First-principles data

Compound & Space group & Theory & Intensity reflection coefficient at 450 nm [%] & Intensity reflection coefficient at 550 nm [%] & Intensity reflection coefficient at 633 nm [%] & Intensity reflection coefficient at 650 nm [%] \\
\hline
Pd3Pb2As & Cmc21 & r2SCAN meta-GGA & 55 & 58 & 61 & 62 \\
Ba3Zn2Sn2 & No. 12 & r2SCAN meta-GGA & 40 & 46 & 43 & 43 \\
In5Sn2 & No. 12 & r2SCAN meta-GGA & 86 & 85 & 83 & 83 \\
Sc2Ni3IrSi4 & No. 115 & r2SCAN meta-GGA & 48 & 46 & 49 & 50 \\
BaPd2Bi & No. 59 & r2SCAN+rVV10 & 34 & 45 & 43 & 43 \\
MgPdP & No. 189 & r2SCAN meta-GGA & 38 & 29 & 21 & 21 \\
LaMgGa & No. 62 & r2SCAN meta-GGA & 59 & 58 & 55 & 55 \\
Y2AgZn4Ga3 & P-4m2 & r2SCAN meta-GGA & 50 & 50 & 51 & 53 \\
CuSbS & No. 31 & r2SCAN meta-GGA & 47 & 50 & 52 & 52 \\
NiRuGaAl & No. 47 & r2SCAN meta-GGA & 44 & 52 & 57 & 57 \\
ordered Hf2In0.5Ga0.5P & No. 187 & r2SCAN meta-GGA & 51 & 52 & 49 & 49 \\
LaAgO3 & No. 167 & r2SCAN meta-GGA & 27 & 26 & 33 & 39 \\